First-principles data

| Formula | Space group | System | Method | Remark | Result |
|---|---|---|---|---|---|
| NiPtCo2 | Pmmm | - | SOGGA | doubtful | magnetocrystalline anisotropy K per atom (K > 0 for an easy axis) 0.513 meV per atom; magnetocrystalline anisotropy constant K (K > 0 for an easy axis) 7.073 MJ/m³ |
| CrIr7 | Fm-3m | +3% biaxial strain in the (111) plane | DFT (LDA) | doubtful | magnetocrystalline anisotropy K per atom (K > 0 for an easy axis) 0.021 meV per atom |